Simulation summary

Formula & Space group & System & Method & Remark & Result \\
\hline
unfunctionalized RuO2(110) & - & ordered monolayer of the sulfonic acid C4H10O3S (R-SO3H → RSO3* + H*, R = butyl, H* on a surface anion), 2.55 × 10¹⁴ molecules/cm², 1 per cell & optB88-vdW on rev-vdW-DF2 geometries & this kind of calculation missed its lab check; r2SCAN+rVV10's magnetism here may be an artefact; such changes were mostly too negative; noisy by about 0.05 eV; without spin, though the layer may be magnetic & change in work function on coating -0.25 eV \\
gaseous BMe2(OAc) & - & name: (acetato)dimethylborane & G0W0@ωB97X-D3(BJ)//ωB97X-D3(BJ) & - & binding energy of occupied level 13 (counted from the highest, with levels of like energy grouped) 19.5 eV \\
amorphous In-Ga-Zn oxide (In:Ga:Zn = 1:1:2) & - & O atom (bonded to 1 Ga and 2 Zn; 3.16 Å from the defect) at an O vacancy with one H 2.1 Å away (charge -1; as H on metal; the missing O was bonded to 1 Ga and 3 Zn; the metals nearest to the vacant site are Ga at 1.5 Å, Zn at 1.7 Å, Zn at 1.8 Å, Zn at 2.0 Å and Zn at 3.3 Å) & r2SCAN meta-GGA & not checked against measurements; a learned potential made the glass; it may ionize in a larger cell; metals trap two of the electrons, and in HSE06 such forms are almost never as stable as charge +1; without the cell's charged background, about 0.2 eV higher per unit of positive charge; with the core hole its sign may differ & initial-state O 1s binding-energy shift (relative to its element's mean in the defect-free film) -0.13 eV; initial-state O 1s binding-energy shift (relative to the same atom without the defect) -0.06 eV \\
ZrSi2 thermal ALD on ZrSi2(021), Si-terminated (axes c < a < b), ZrF4 dose followed by Si2H6 dose & - & doses: 10 Pa for 2 s then 100 Pa for 10 s, with 5 s purges & a mean-field microkinetic model on rev-vdW-DF2 (worse than guessing on published processes) & this model missed its lab check; some by-products' volatility is assumed; no growth of ZrSi2; that may be false, as this functional puts deposition too far uphill; growth may be false, as a reactant would probably just condense & net Si growth per cycle (100 °C) 0.00 atoms/nm²; net Zr growth per cycle (100 °C) 0.00 atoms/nm²; net Si growth per cycle (200 °C) 0.00 atoms/nm²; net Zr growth per cycle (200 °C) 0.00 atoms/nm² \\
wurtzite AlN & P63mc & Si on Al's site next to a vacancy of Al, net spin 2 μB at charge 0 and 1 μB at charge -1 & HSE06 hybrid DFT & such values missed their lab check & relaxation energy (charge 0, from the geometry of charge -1) 0.66 eV; Huang Rhys factor (charge 0, from the geometry of charge -1) 10; effective phonon energy (charge 0, along the 0/-1 configuration coordinate) 54 meV; relaxation energy (charge -1, from the geometry of charge 0) 0.68 eV; Huang Rhys factor (charge -1, from the geometry of charge 0) 10; effective phonon energy (charge -1, along the 0/-1 configuration coordinate) 58 meV \\
GaP & - & Cr atom occupying a Ga lattice site (Cr_Ga), charge 0, spin 3/2, about C3v symmetry, nucleus: Ga with 4 P at 2.35 to 2.36 Å, 3.81 Å from the atom with the most spin, mean of 3 alike & r2SCAN on HSE06 geometries & the isotropic part lacks core polarization; in a test radical the isotropic part was over 25% off the all-electron value & isotropic ⁶⁹Ga hyperfine coupling a 13.2 MHz; axial ⁶⁹Ga hyperfine coupling b (A∥ = a + 2b) 0.24 MHz \\
the reaction SiH3Cl* → SiH2Cl* + H* on Si-terminated C54-TiSi2(111) precovered with 3.7 N(CH3)2 per nm² & - & 1.36 nm² cell & rev-vdW-DF2 & not checked against measurements; an adsorbed state may be short-lived; it may split as it lands; the layer rearranges into a higher form than its reference, and a lower one may exist & reaction energy (each species adsorbed separately) -0.16 eV \\
m-HfO2(010) with TiN(001) top and bottom electrodes & - & O atom (bonded to 1 Mg at 2.05 Å and 3 Hf at 2.11 to 2.19 Å; bonded to the added Mg; 4.3 Å into the monoclinic HfO2(010) from the electrode's outer plane) at Mg on Hf's site (3.2 Å into the monoclinic HfO2(010) from the electrode's outer plane) in a stack & r2SCAN meta-GGA & one small model of the interface; the stack has a lower, rebuilt form & Bader charge of O (ground state) -1.41 e; gain of electrons on the atom with a core hole (in the bands within about 1 eV of the Fermi level) 0.00 \\